Simulation summary

- O vacancy with added 2 H near the interface of SiO2 on the polar faces of 4H-SiC, 0.7 Å into the a-SiO₂ from interface 2, (0001̄) C face of 4H-SiC in contact with SiO₂: r²SCAN (remark: one site in one model; a metastable level in HSE06; the passivant doesn't stay bonded at the defect; its depth differs with its charge; the same calculation in HSE06 missed its lab check) transition level above valence band of 4H-SiC (+2/+1) 1.20 eV